Calculated properties

crystal	system	method	remark	result
NH2/NH-terminated β-Si3N4(0001) with 6.0 NH2 nm⁻² and 6.0 NH nm⁻²	C atom (bonded to 3 H and Ga; one of 3 alike) of intact adsorbed GaMe3, adsorption density 0.67 nm⁻²	r²SCAN ΔSCF on r²SCAN+rVV10 geometries	its lab check passed, but had no case like this	core-level C 1s binding energy (from the vacuum level of the adsorbate-free surface, calibrated to one measured line) 287.19 eV
bare Ir(111)	C atom (bonded to O and Co, and to Ir of the surface) of intact adsorbed CoCp(CO)2, coverage 0.98 per nm²	PBEsol ΔSCF on r²SCAN+rVV10 geometries	its lab check passed, but had no case like this; partly dissociated, with a bond stretched by over 18%; at best metastable, as a reacted form is lower	core-level C 1s binding energy (from the Fermi level, calibrated to one measured line) 285.92 eV
amorphous SiO2 with 4.1 F per nm²	C atom (in C4H12HfO4; bonded to 3 H and O; C-O 1.40 Å; one of 3 alike) of reacted Hf(OMe)4 (split into C3H9HfO3 (on O) and CH3O (on Si)), coverage 0.69 per nm²	r²SCAN ΔSCF on r²SCAN+rVV10 geometries	its lab check passed, but had no case like this; one small patch, and a learned potential made the glass; the surface is metastable, as it has a lower form; other products may be lower	core-level C 1s binding energy (from the vacuum level of the adsorbate-free surface, calibrated to one measured line) 291.91 eV
bare Cu(111) slab	C atom (bonded to 2 O and C) of intact adsorbed CF3COOH, adsorption density 1.14 nm⁻²	r²SCAN ΔSCF on r²SCAN+rVV10 geometries	its lab check passed, but had no case like this	core-level C 1s binding energy (from the Fermi level, calibrated to one measured line) 287.81 eV
gaseous trimethoxo(pentamethylcyclopentadienyl)titanium (Ti(C5Me5)(OMe)3)	C atom (bonded to 3 C and Ti; one of 5 alike), isolated gas-phase molecule	r²SCAN ΔSCF on r²SCAN+rVV10 geometries	-	core-level C 1s binding energy (from the vacuum level, calibrated to one measured line) 289.59 eV; core-level C 1s binding-energy shift (relative to C bonded to 4 H in gaseous CH4) -1.25 eV; initial-state part of the C 1s shift (relative to C bonded to 4 H in gaseous CH4) 0.72 eV; final-state (screening) part of the C 1s shift (relative to C bonded to 4 H in gaseous CH4) -1.97 eV
bare Ru(0001) slab	C atom (in C2H6N; bonded to 3 H and N; one of 2 alike) of reacted Sn(NMe2)4 (split into C6H18N3Sn (on Ru) and C2H6N (on Ru)), adsorption density 0.99 nm⁻²	r²SCAN ΔSCF on r²SCAN+rVV10 geometries	its lab check passed, but had no case like this; other products may be lower	core-level C 1s binding energy (from the Fermi level, calibrated to one measured line) 285.22 eV
NiSi(010) (clean surface, Pnma indexing, b = shortest axis)	C atom (bonded to 2 O and C, and to Si of the surface) of intact adsorbed CF3COOH, adsorption density 0.89 nm⁻²	r²SCAN ΔSCF on r²SCAN+rVV10 geometries	its lab check passed, but had no case like this; the thin slab distorts; the surface is metastable, as it has a lower form; at best metastable, as a reacted form is lower	core-level C 1s binding energy (from the Fermi level, calibrated to one measured line) 287.30 eV
hydroxylated α-Al2O3(0001) surface with 15.3 bridging OH groups per nm²	C atom (in C4H13N2Si; bonded to 3 H and N; one of 4 alike) of the adsorbed product of the step O-H* + SiH(NMe2)3 → O-SiH(NMe2)2* + HNMe2, adsorption density 0.73 nm⁻²	PBEsol ΔSCF on r²SCAN+rVV10 geometries	its lab check passed, but had no case like this; the product may have lower forms	core-level C 1s binding energy (from the vacuum level of the adsorbate-free surface, calibrated to one measured line) 290.25 eV
(2×1)-reconstructed Si(100) surface with one Si–OH and one Si–H per dimer, all Si–OH on the same side of the row	C atom (in C6H10; bonded to 3 H and C; one of 2 alike) of reacted 3-hexyne (inserted into a surface Si-Si bond), adsorption density 0.85 nm⁻²	r²SCAN ΔSCF on r²SCAN+rVV10 geometries	other products may be lower	core-level C 1s binding energy (from the vacuum level of the adsorbate-free surface, calibrated to one measured line) 289.41 eV
bare CoSi2(111) slab whose topmost trilayer is Si–Co–Si	C atom (bonded to 4 Si of the surface) of reacted CF (split into C (on Si) and F (on Si)), adsorption density 0.91 nm⁻²	PBEsol ΔSCF on r²SCAN+rVV10 geometries	its lab check passed, but had no case like this; other products may be lower	core-level C 1s binding energy (from the Fermi level, calibrated to one measured line) 282.93 eV
bare Mo(110) slab	C atom (in C2H5N; bonded to 3 H and N) of the adsorbed product of the step NMe2* → MeN=CH2* + H* (earlier: NMe2 is adsorbed alone), adsorption density 0.89 nm⁻²	r²SCAN ΔSCF on r²SCAN+rVV10 geometries	its lab check passed, but had no case like this; the product may have lower forms	core-level C 1s binding energy (from the Fermi level, calibrated to one measured line) 285.43 eV
bare Al(111)	C atom (bonded to O, and to Al of the surface) of intact adsorbed CO, coverage 0.91 per nm²	PBEsol ΔSCF on r²SCAN+rVV10 geometries	its lab check passed, but had no case like this	core-level C 1s binding energy (from the Fermi level, calibrated to one measured line) 285.84 eV